Simulation summary

## scheelite-type AgIO$_{4}$
r²SCAN results
C$_{16}$: -2.7 GPa

## ordered BaGa$_{0.5}$Al$_{1.5}$ (space group #25)
r²SCAN results
C$_{11}$: 88.3 GPa
C$_{12}$: 16.6 GPa
C$_{13}$: 26.5 GPa
C$_{22}$: 60.4 GPa
C$_{23}$: 16.0 GPa
C$_{33}$: 90.5 GPa

## Na2Er2B2TeO10 (space group P21/c)
r²SCAN results
C$_{46}$: 3.1 GPa

## BaCoSn$_{3}$ (space group #107)
r²SCAN results
C$_{11}$: 95.8 GPa
C$_{12}$: 28.4 GPa
C$_{13}$: 36.4 GPa
C$_{33}$: 107 GPa
C$_{44}$: 31.7 GPa
C$_{66}$: 41.8 GPa

## Ba$_{2}$RhOF$_{6}$ (space group #9)
r²SCAN results
C$_{44}$: 32.7 GPa
C$_{55}$: 35.2 GPa
C$_{66}$: 29.8 GPa
C$_{15}$: -15.5 GPa
C$_{25}$: 3.3 GPa
C$_{35}$: -16.4 GPa

## Cs$_{6}$Bi$_{4}$O$_{9}$ (space group #2)
r²SCAN results
C$_{24}$: -0.6 GPa
C$_{25}$: -0.3 GPa
C$_{26}$: -0.4 GPa
C$_{34}$: 3.4 GPa
C$_{35}$: 2.6 GPa
C$_{36}$: -0.6 GPa

## CsK2O (space group P-1)
r2SCAN+rVV10 results
C$_{24}$: -0.4 GPa
C$_{25}$: -0.2 GPa
C$_{26}$: 0.0 GPa
C$_{34}$: 0.3 GPa
C$_{35}$: 0.2 GPa
C$_{36}$: -0.1 GPa

## RbAgHfTe3 (space group P21/m)
r2SCAN+rVV10 results
C$_{44}$: 21.9 GPa
C$_{55}$: 14.7 GPa
C$_{66}$: 21.6 GPa
C$_{15}$: 1.1 GPa
C$_{25}$: -0.1 GPa
C$_{35}$: 12.4 GPa

## AgLa3N (space group Cmcm, No. 63)
r2SCAN+rVV10 results
C$_{11}$: 76.6 GPa
C$_{12}$: 40.2 GPa
C$_{13}$: 49.3 GPa
C$_{22}$: 79.4 GPa
C$_{23}$: 45.3 GPa
C$_{33}$: 85.6 GPa

## ZnFeSn$_{2}$O$_{6}$ (space group #1)
r2SCAN+U results
C$_{44}$: 31.8 GPa
C$_{55}$: 35.4 GPa
C$_{66}$: 78.8 GPa
C$_{14}$: -2.5 GPa
C$_{15}$: -4.6 GPa
C$_{16}$: 2.2 GPa

## Mg$_{5}$Pt$_{6}$Ga (space group #71)
r²SCAN results
C$_{11}$: 230 GPa
C$_{12}$: 116 GPa
C$_{13}$: 111 GPa
C$_{22}$: 195 GPa
C$_{23}$: 115 GPa
C$_{33}$: 231 GPa

## Y6GaSe5 (space group C2/m)
r²SCAN results
C$_{46}$: 21.1 GPa

## K$_{2}$NaAlAs$_{2}$ (space group #72)
r2SCAN+rVV10 results
C$_{11}$: 46.2 GPa
C$_{12}$: 16.9 GPa
C$_{13}$: 10.3 GPa
C$_{22}$: 46.2 GPa
C$_{23}$: 17.7 GPa
C$_{33}$: 62.4 GPa

## V4CrAl (space group C2/m)
r²SCAN results
C$_{46}$: 2.5 GPa

## CaV$_{5}$O$_{7}$ (space group #11)
r2SCAN+U results
C$_{44}$: 79.9 GPa
C$_{55}$: 116 GPa
C$_{66}$: 74.8 GPa
C$_{15}$: -4.2 GPa
C$_{25}$: 0.3 GPa
C$_{35}$: -4.0 GPa

## In$_{3}$MoO$_{7}$ (space group #4)
r2SCAN+U results
C$_{46}$: 17.2 GPa

## Ni(IO$_{3}$)$_{2}$·4H$_{2}$O (space group #14)
r2SCAN+rVV10 results
C$_{46}$: -4.1 GPa

## ScIn$_{3}$S$_{6}$ (space group #11)
r²SCAN results
C$_{11}$: 130 GPa
C$_{12}$: 53.7 GPa
C$_{13}$: 55.1 GPa
C$_{22}$: 125 GPa
C$_{23}$: 36.4 GPa
C$_{33}$: 100 GPa

## Ce(TeO$_{3}$)$_{2}$ (space group #14)
r²SCAN results
C$_{46}$: 1.1 GPa

## TaCo$_{2}$Al$_{5}$ (space group #139)
r²SCAN results
C$_{11}$: 313 GPa
C$_{12}$: 85.8 GPa
C$_{13}$: 97.5 GPa
C$_{33}$: 269 GPa
C$_{44}$: 124 GPa
C$_{66}$: 139 GPa

## Sr3LaMn2Ti2O12 (space group P1)
r2SCAN+U results
C$_{44}$: 89.5 GPa
C$_{55}$: 97.4 GPa
C$_{66}$: 89.8 GPa
C$_{14}$: -16.9 GPa
C$_{15}$: 3.1 GPa
C$_{16}$: 7.8 GPa

## Sc2RhAl3 (space group P63/mmc)
r²SCAN results
C$_{11}$: 216 GPa
C$_{12}$: 59.1 GPa
C$_{13}$: 68.9 GPa
C$_{33}$: 251 GPa
C$_{44}$: 97.5 GPa

## Ho2RhSi3 (space group P63/mmc)
r²SCAN results
C$_{11}$: 277 GPa
C$_{12}$: 93.2 GPa
C$_{13}$: 50.8 GPa
C$_{33}$: 158 GPa
C$_{44}$: 68.0 GPa

## MgVF5 (space group C2/c)
r2SCAN+U results
remark: elastically unstable
C$_{44}$: -24.6 GPa
C$_{55}$: 69.0 GPa
C$_{66}$: 8.1 GPa
C$_{15}$: 66.2 GPa
C$_{25}$: -24.3 GPa
C$_{35}$: -11.1 GPa